Calculated properties

| crystal | system | theory | remark | solution energy (against bulk Hf) [eV] | solution energy at the easiest hop's saddle (against bulk Hf) [eV] |
|---|---|---|---|---|---|
| an extra Hf atom in amorphous Ru70Ta30 | relaxed from the largest voids, mean over sites | PBEsol on r2SCAN geometries | not checked against measurements; a learned potential made the glass | -0.57 | 1.57 |